Calculated properties

monoclinic TlScGeSe3 [P21/m] / r2SCAN+rVV10 / hole effective mass along the b axis: 0.38 m₀ / valence-band hole effective mass at an angle of 5° to the reciprocal axis a*: 0.40 m₀ / hole mass 5° off the c-axis: 1.0 m₀